Task: estimate the DFT-PBEsol result for the band of the skeletal bend at N bonded to two C and Hf (mixed with the skeletal bend at Hf bonded to C and three N; symmetric Hf-N stretch of N bonded to two C and Hf; one mode per cell) at the reacting site after the step C-H* + Hf(NMe2)4 → C-Hf(NMe2)3* + HNMe2 on H/diamond(111) (one H on each outermost C) (slab model with a cell area of 0.9 nm²) (remark: the product may have lower forms).
Answer: harmonic frequency 312 cm⁻¹

Q: What does r²SCAN+rVV10 give for the band of the C-C stretch of CH bonded to two C and Mg (the lower in wavenumber of 2 such; one mode per cell) at the reacting site after the step O-SiMe3* + MgCp2 → O-Mg(C5H5)* + Si(C5H5)Me3 (earlier: SiMe3(NMe2) binds at O-H and loses NMe2 as HNMe2) on α-cristobalite SiO2(101) with 4.9 single silanols per nm² (1.6 nm² cell) (remark: such values missed their lab check in r2SCAN+rVV10; the product may have lower forms)?
A: The harmonic frequency is 1138 cm⁻¹ and the harmonic frequency of the deuterated isotopologue (D replacing H) is 1081 cm⁻¹.

Q: What does rev-vdW-DF2 give for the band of the symmetric N-H stretch of NH2 bonded to Si (2 modes per cell) at the reacting site before the step N-H* + Hf(NMe2)4 → N-Hf(NMe2)3* + HNMe2 on amorphous Si3N4 with 4.3 NH2 and 4.3 NH per nm² (1.2 nm² cell) (remark: such values missed their lab check in r2SCAN+rVV10; one small patch, and a learned potential made the glass)?
A: The harmonic band position averaged over modes with intensities as weights is 3383 cm⁻¹.

Q: What does rev-vdW-DF2 give for the band of the wag of CH2 bonded to C and Ru (one mode per cell) at the reacting site after the step Pt(MeCp)Me3 → C9H15Pt* + H* (Pt(MeCp)Me3 dissociates at a C-H bond of the ring's methyl) on clean Ru(0001) (slab model with a cell area of 1.0 nm²) (remark: such values missed their lab check in r2SCAN+rVV10; the product may have lower forms)?
A: The harmonic frequency is 913 cm⁻¹.

Task: estimate the rev-vdW-DF2 result for the band of the symmetric C-H stretch of CH3 bonded to Si (3 modes per cell) at the reacting site after the step SiMe3(NMe2) → SiMe3* + NMe2* on bare GaAs(110) surface (slab model with a cell area of 1.4 nm²) (remark: the product may have lower forms).
Answer: harmonic band position averaged over modes with intensities as weights 2912 cm⁻¹

Q: What does PBEsol at r²SCAN's lattice give for C on P's site next to Se on P's site in zinc-blende InP (space group F-43m) (charge 0, Cs symmetry, local vibrational mode: the 3rd highest of 3, mainly a stretch of In-C)?
A: The harmonic mode frequency ω (64-site supercell, Brillouin zone sampled at one point) is 499 cm⁻¹.

Task: estimate the DFT-PBEsol result for the band of the bend of OH bonded to Si (one mode per cell) at the reacting site after the step O-SiH3* + H2O → O-SiH2(OH)* + H2 (earlier: SiH3(NiPr2) binds at O-H and loses NiPr2 as HNiPr2) on amorphous InGaZnO4 surface model (OH coverage = 6.9 nm⁻²) (slab model with a cell area of 1.2 nm²) (remark: such values missed their lab check in r2SCAN+rVV10; one small patch, and a learned potential made the glass; the product may have lower forms).
Answer: harmonic frequency 1242 cm⁻¹

Task: estimate the rev-vdW-DF2 result for the band of the bend of OH bonded to two Al (the 2nd highest in wavenumber of 4 such; one mode per cell) at the reacting site after the step O-SiMe3* + ZnEt2 → O-ZnEt* + SiMe3Et (earlier: SiMe3(NMe2) binds at O-H and loses NMe2 as HNMe2) on hydroxylated α-Al2O3(0001), with 15.3 bridging OH per nm² (1.4 nm² cell) (remark: such values missed their lab check in r2SCAN+rVV10; the product may have lower forms).
Answer: harmonic frequency 930 cm⁻¹

Q: What does DFT-r2SCAN give for the Si(Hf)–V(O) pair in orthorhombic hafnium dioxide (HfO2) (space group Pca21, orthorhombic) (charge +2, at a 3-fold site of O, C1 symmetry, local vibrational mode: the 2nd highest of 2, mainly a stretch of O-Si) (remark: its lab check passed, but had no case like this; the structure may be metastable in r2SCAN; may lie within the host's longitudinal optical band)?
A: The harmonic vibrational frequency is 829 cm⁻¹, the harmonic frequency with the defect's ²⁸Si replaced by ³⁰Si is 820 cm⁻¹ and the ω_harm (¹⁶O→¹⁸O, one O at 1.67 Å from defect Si) is 814 cm⁻¹.

Q: What does DFT-PBEsol give for the band of the C-C stretch of C bonded to three C and Ru (mixed with the antisymmetric deformation of CH3 bonded to C; one mode per cell) at the reacting site after the step Ru(dmbd)(CO)3 → Ru(dmbd)(CO)2* + CO* (dmbd = 2,3-dimethylbutadiene) on clean Mo(110) (slab model with a cell area of 1.1 nm²) (remark: such values missed their lab check in r2SCAN+rVV10; the product may have lower forms)?
A: The harmonic frequency is 1376 cm⁻¹.

Q: What does DFT-PBEsol give for the band of the torsion of OH bonded to Si (2 modes per cell) at the reacting site after the step O-H* + HfCl4 → O-HfCl3* + HCl on (111) face of silicon with one OH grafted onto each outermost silicon atom (slab model with a cell area of 1.2 nm²) (remark: an idealized termination; the product may have lower forms)?
A: The harmonic band position averaged over modes with intensities as weights is 535 cm⁻¹.

Q: What does DFT-PBEsol give for the band of the C-C stretch of CH bonded to two C (the 2nd highest in wavenumber of 4 such; 2 modes per cell) at the reacting site after the step RuCp2 → Ru(C5H5)* + C5H5* on clean Al(111) (slab model with a cell area of 1.1 nm²) (remark: such values missed their lab check in r2SCAN+rVV10; the product may have lower forms)?
A: The harmonic band position averaged over modes with intensities as weights is 1353 cm⁻¹.

Task: estimate the HSE06 at r²SCAN's lattice result for the N(i)–N(i) pair in 2H-aluminium nitride (charge +2, Cs symmetry, local vibrational mode: the highest of 4, shared by the defect's N and N).
Answer: harmonic vibrational frequency 1541 cm⁻¹

Q: What does DFT-r2SCAN give for the Al(Ga)–Si(Ga) pair in hexagonal gallium(III) nitride (charge +1, Cs symmetry, local vibrational mode: the 7th highest of 9 found about its light atoms, in a phonon gap) (remark: its lab check passed, but had no case like this; further local modes may be missing)?
A: The harmonic vibrational frequency is 396 cm⁻¹ and the harmonic frequency with the defect's ²⁸Si replaced by ³⁰Si is 392 cm⁻¹.

Task: estimate the r²SCAN+rVV10 result for the band of the symmetric C-H stretch of CH3 bonded to Si (3 modes per cell) at the reacting site after the step O-H* + SiMe3(NMe2) → O-SiMe3* + HNMe2 on hydroxylated bixbyite Y2O3(111) surface with 3.1 bridging OH/nm² (slab model with a cell area of 1.9 nm²) (remark: such values missed their lab check in r2SCAN+rVV10; the product may have lower forms).
Answer: harmonic band position averaged over modes with intensities as weights 2968 cm⁻¹, anharmonic frequency (Morse estimate) 2838 cm⁻¹ and harmonic frequency of the deuterated isotopologue (D replacing H) 2134 cm⁻¹

Q: What does DFT-HSE06 give for the Nb(Mo)–O(S) pair in 2H-molybdenum(IV) sulfide (space group P63/mmc, hexagonal) (2H polytype, at the measured lattice, charge -1, Cs symmetry, local vibrational mode: the 2nd highest of 4) (remark: may lie within the host's longitudinal optical band)?
A: The harmonic vibrational frequency is 499 cm⁻¹.

Q: What does DFT-r2SCAN give for N on O's site next to a vacancy of Sc in cubic Sc2O3 (space group Ia-3) (charge +4, C1 symmetry, further mode above the host's phonon bands: the only one, largest on an O with 4 Sc as neighbours)?
A: The harmonic vibrational frequency is 732 cm⁻¹.

Q: What does PBEsol at r²SCAN's lattice give for the N(O)–Si(La) pair in hexagonal lanthanum(III) oxide (charge 0, at a 4-fold site of O, C1 but nearly Cs symmetry, local vibrational mode: the 3rd highest of 5) (remark: its lab check passed, but had no case like this)?
A: The harmonic vibrational frequency is 736 cm⁻¹.